Simulation summary

Calculations on Li on Pt's site in Pt [Fm-3m] with RPBE (remark: the same calculation in PBEsol missed its lab check) yield a relaxation volume of -3.7 Å3, a dE_f/dε for biaxial strain in the (111) plane, tension positive of 40 meV/% and a strain derivative of the defect formation energy under uniaxial tension along [100] of 9 meV/%.